First-principles data

PBEsol gives MgLa2HfO6 (R3) a mean atomic volume of 12.9 Å3/atom.